A pair made of a substitutional Ti impurity at the Si site and a substitutional C impurity at the Si site in β-silicon nitride (charge +1, C1 symmetry, local vibrational mode: the highest of 2, mainly a stretch of N-C) was studied in HSE06 at r2SCAN's lattice, where its mode frequency (harmonic) equals 1331 cm^-1. gaseous Ru(O)H⁺ (triplet, cation of: hydridooxoruthenium) was studied in ωB97X-D3(BJ) (remark: a ground state's spin is unsure), where its ω_1 (harmonic, 3 modes in ascending order) equals 653 cm^-1, its ω_2 (harmonic, 3 modes in ascending order) equals 1095 cm^-1 and its ω_3 (harmonic, 3 modes in ascending order) equals 2158 cm^-1. Within HSE06 at r2SCAN's lattice, a native P interstitial in cubic gallium(III) phosphide (charge +1, Cs symmetry, local vibrational mode: the highest of 6 found about its light atoms) (remark: further local modes may be missing) is found to have a harmonic frequency calculated in the 64-atom host supercell with one k-point of 501 cm^-1. The band of the Hf-O stretch of OH bonded to Hf (3 modes per cell) on amorphous HfO2 with 6.7 OH/nm² (cell covering 1.2 square nanometres) was studied in DFT (PBEsol) (remark: such values missed their lab check in r2SCAN+rVV10; one small patch, and a learned potential made the glass), where its ω_harm (intensity-weighted mean) equals 544 cm^-1. A pair made of the H interstitial and a substitutional Mg impurity at the Si site in 4H-silicon carbide in P63mc (4H polytype, charge -1, Cs symmetry, local vibrational mode: the 3rd highest of 3, a bend or wag of H across its bond to C, in a phonon gap) was studied in RPBE at r2SCAN's lattice (remark: its lab check passed, but had no case like this), where its mode frequency (harmonic) equals 702 cm^-1. gaseous TiOI2 (name: diiodooxotitanium) was studied in ωB97X-D3(BJ), where its ω_1 (harmonic, 6 modes in ascending order) equals 44 cm^-1, its ω_2 (harmonic, 6 modes in ascending order) equals 61 cm^-1, its ω_3 (harmonic, 6 modes in ascending order) equals 175 cm^-1, its ω_4 (harmonic, 6 modes in ascending order) equals 225 cm^-1, its ω_5 (harmonic, 6 modes in ascending order) equals 402 cm^-1 and its ω_6 (harmonic, 6 modes in ascending order) equals 1139 cm^-1. B on Be's site next to interstitial H in wurtzite BeO in P63mc (charge -2, C1 symmetry, local vibrational mode: the 2nd highest of 3, a bend or wag of H across its bond to B) was studied in HSE06 at r2SCAN's lattice, where its mode frequency (harmonic) equals 1309 cm^-1. The band of the C-H stretch of CH2 bonded to C and N (mixed with the symmetric C-H stretch of CH3 bonded to N; the lower in wavenumber of 2 such; 2 modes per cell) at the reacting site after the step Hf(NEtMe)4 → Hf(NEtMe)3* + NEtMe* on bare Si(100), with buckled dimers (p(2×2)) (1.2 nm² cell) was studied in rev-vdW-DF2 (remark: the product may have lower forms), where its ω_harm (intensity-weighted mean) equals 2822 cm^-1. The C interstitial in alpha-germanium (at the measured lattice, charge 0, Cs symmetry, local vibrational mode: the 3rd highest of 3) was studied in RPBE (remark: the ground state's spin is unsure), where its harmonic frequency calculated in the 64-atom host supercell with one k-point equals 323 cm^-1. The band of the bend of OH bonded to Si (mixed with the rock of CH3 bonded to C; the highest in wavenumber of 3 such; one mode per cell) at the reacting site after the step O-H* + Mo(NtBu)2(NMe2)2 → O-Mo(NtBu)2(NMe2)* + HNMe2 on α-cristobalite SiO2(101) surface with 4.9 single silanol groups per nm² (cell covering 1.6 square nanometres) was studied in r2SCAN+rVV10 (remark: such values missed their lab check in r2SCAN+rVV10; the product may have lower forms), where its harmonic normal-mode frequency equals 1049 cm^-1. Within DFT (PBEsol), the band of the bend of OH bonded to two Al (the 3rd highest in wavenumber of 3 such; 2 modes per cell) at the reacting site before the step O-H* + O-HfCl3* → (O)2HfCl2* + HCl (earlier: HfCl4 binds at O-H and loses Cl as HCl) on hydroxylated α-Al2O3(0001), with 15.3 bridging OH per nm² (1.4 nm² cell) (remark: such values missed their lab check in r2SCAN+rVV10; less sure, as it couples to atoms that were held) is found to have an ω_harm (intensity-weighted mean) of 757 cm^-1. Within DFT (PBEsol), the band of the Si-H stretch of SiH3 bonded to Si (the lower in wavenumber of 2 such; one mode per cell) at the reacting site after the step Si2H6(g) → Si2H5* + H* (at the two atoms of one dimer (bare Si and bare Si)) on clean Si0.25Ge0.75(001)-2×1 (cell covering 2.5 square nanometres) (remark: the product may have lower forms) is found to have a harmonic normal-mode frequency of 1743 cm^-1.